Compound	Space group	Theory	net magnetic moment μ [μ_B/atom]
Au₂ScRuO₆	#5	DFT (r2SCAN)	0.00
Ti₂MnFeRuCu	#129	DFT (r2SCAN)	0.09
Y₃MnO₆	#14	r²SCAN+U	0.00
Sr₂Gd₂O₅	#123	DFT (r2SCAN)	0.00